First-principles data

GeBiSbS4 [R3m]; rev-vdW-DF2; heat of formation: -0.36 eV/atom
Sr2HfPbO6 [P4/mmm]; DFT-PBE; heat of formation: -2.49 eV/atom
HfPdSe4 [P2/m]; rVV10; heat of formation: -0.70 eV/atom
Co4GeSn [P-6m2]; optB86b-vdW (remark: doubtful: it includes the strain energy of another functional's geometry); heat of formation: 0.05 eV/atom
AuBrCuI [Pmm2]; PET-OMat-S (machine-learned potential); heat of formation: -0.15 eV/atom
AgGaRe2 [P4/mmm]; optB88-vdW (remark: doubtful: it includes the strain energy of another functional's geometry); heat of formation: 0.72 eV/atom
Cu2InO4Sc [C2/m]; SevenNet-l3i5 (machine-learned potential); heat of formation: -1.75 eV/atom
hexagonal NiSe [P63/mmc]; DFT (LDA) (remark: doubtful: it includes the strain energy of another functional's geometry); heat of formation: -0.28 eV/atom [experimental value: NiSe (phase not stated): formation enthalpy -14.1 kcal/mol (298 K)]
KYBiTaO6 [P4mm]; MACE-MPA-0+D3(BJ) (machine-learned potential); heat of formation: -2.58 eV/atom
SiTi [Fm-3m]; DFT-PBEsol; heat of formation: -0.49 eV/atom [experimental value: SiTi (orthorhombic, Pnma): formation enthalpy -39.2 kcal/mol]
AlTaW4Zr2 [P4/mmm]; DFT-PBEsol (remark: doubtful: it includes the strain energy of another functional's geometry); heat of formation: 0.18 eV/atom
In2N5Sc3 [R-3m]; DFT-PBEsol (remark: doubtful: it includes the strain energy of another functional's geometry); heat of formation: -1.21 eV/atom
GaIn2N3 [Cc]; RPBE; heat of formation: -0.05 eV/atom
GeSc2Te4 [I-4m2]; PET-OMAD-S (machine-learned potential); heat of formation: -0.82 eV/atom
Cu2SnBi [P-6m2]; MACE-MPA-0 (machine-learned potential); heat of formation: 0.05 eV/atom
GeSc2Se2Te2 [I-4m2]; DFT (r2SCAN); heat of formation: -1.09 eV/atom
H4Mg3O5 [P-3m1]; MACE-MPA-0+D3(BJ) (machine-learned potential); heat of formation: -2.11 eV/atom
HfN5TaTi3 [R3m]; DFT (r2SCAN) (remark: doubtful: it includes the strain energy of another functional's geometry); heat of formation: -1.78 eV/atom
Hg4S3Se [P3m1]; DFT (r2SCAN); heat of formation: -0.23 eV/atom
wurtzite BeSe; SCAN (remark: doubtful: it includes the strain energy of another functional's geometry); heat of formation: -0.93 eV/atom
GeIr3LaSi [P6/mmm]; DFT-PBEsol; heat of formation: -0.82 eV/atom
Co6MoTa [P4/mmm]; SevenNet-0 (machine-learned potential); heat of formation: -0.13 eV/atom
FeRu [P4/nmm]; MS2 (remark: doubtful: it includes the strain energy of another functional's geometry); heat of formation: 0.10 eV/atom
SnMgO2 [P4/nmm]; SevenNet-0 (machine-learned potential) (remark: doubtful: it includes the strain energy of another functional's geometry); heat of formation: -1.79 eV/atom